Simulation summary

## Co₂CsP₂ [I4/mmm], uniaxial [001] strain of +1.6%
PBEsol results
cell volume per atom: 19.1 A^3/atom

## Mg3Ca [P63/mmc]
r2SCAN+SOC results
cell volume per atom: 26.9 A^3/atom

## AsBa₃H₃P₂Zn₃ [R3]
BLYP results
cell volume per atom: 21.6 A^3/atom

## AsCdSbSn [I2₁2₁2₁]
LDA results
cell volume per atom: 30.1 A^3/atom